Within r²SCAN+U+rVV10, monoclinic Cl<sub>12</sub>Ti<sub>2</sub>Tl<sub>5</sub> in C2 is found to have a formation energy of -1.41 eV per atom.